DFT results

WC run on A15 GaV3 (remark: doubtful) finished: net magnetic moment = 0.23 μB per atom
DFT-PBE run on NiNd2O4 in I4/mmm, #139, at 9 gigapascals (remark: not the ground state) finished: net magnetic moment = 0.98 μB per atom
optB86b-vdW run on A15 CoV3, fixed V3Rh cell finished: net magnetic moment = 0.00 μB per atom
WC run on MnMgGe in P4/nmm, #129, -1.5% uniaxial strain parallel to [001] finished: net magnetic moment = 0.67 μB per atom
DFT (LDA) run on CuAgCo in Imm2, #44, at 3 gigapascals finished: net magnetic moment = 0.55 μB per atom
DFT-PBEsol run on Ni4CoGd in Cmmm, #65, [100] axis strained by +1.5%, remaining dimensions unchanged finished: net magnetic moment = 1.61 μB per atom
DFT-PBE run on Cu2Ni3Pd5C2 in F-43m, #216 finished: net magnetic moment = 0.14 μB per atom
DFT-PBEsol run on full-Heusler InCo2Fe, biaxial ε_∥ = +3%, (001) plane finished: net magnetic moment = 1.28 μB per atom
PBE+U run on Mg4MnNi3O8 in R-3m finished: net magnetic moment = 0.69 μB per atom
DFT-PBE run on Ti4NiCu3Al4 in Pm, +1.5% biaxial strain in the (001) plane finished: net magnetic moment = 0.35 μB per atom
rSCAN run on ordered Pb2Mo0.5W0.5CrO6 in I4/mmm, #139 (remark: not the ground state; doubtful) finished: net magnetic moment = 0.23 μB per atom
PBE+U run on Cr3TiBa4O12 in Cmmm, #65 finished: net magnetic moment = 0.30 μB per atom
DFT-PBE run on MnCdTe2 in P4/mmm, #123 (remark: not the ground state) finished: net magnetic moment = 1.21 μB per atom
DFT-r2SCAN run on VMnTlF6 in P321, #150 finished: net magnetic moment = 0.78 μB per atom
DFT-PBEsol run on ordered Ba0.5Sr0.5VO3 in P-6m2, #187, fixed BaSrMn2O6 cell finished: net magnetic moment = 0.07 μB per atom
DFT-PBE run on MnLi2Cl4 in Cmmm, #65, fixed Li2CoCl4 cell finished: net magnetic moment = 0.71 μB per atom
DFT-HSE06 run on TiNi4GeO8 in F-43m, #216 (remark: not the ground state) finished: net magnetic moment = 0.57 μB per atom
DFT-r2SCAN run on NiMg2Rb3F9 in P63/mmc, #194 finished: net magnetic moment = 0.13 μB per atom
DFT-r2SCAN run on Cr4OS3Br4 in Pmm2 finished: net magnetic moment = 1.00 μB per atom
LDA (VWN) run on Ni2Fe3 in Fmmm, #69, biaxial ε_∥ = +0.5%, (001) plane finished: net magnetic moment = 1.58 μB per atom [expt.: unstrained Fe0.6Ni0.4 (alloy, Fm-3m): saturation moment per atom 1.82 μB]
AM05 run on K2MgNiF6 in Fm-3m, at 5 GPa finished: net magnetic moment = 0.20 μB per atom
DFT-PBEsol run on TiMo2AlCo8 in P3m1 finished: net magnetic moment = 0.36 μB per atom
PBE+U run on CoCs3Br5 in I4/mcm, #140, biaxial ε_∥ = +2%, (001) plane finished: net magnetic moment = 0.33 μB per atom
DFT-r2SCAN run on CrIn2F4 in I4/mmm, #139 finished: net magnetic moment = 0.53 μB per atom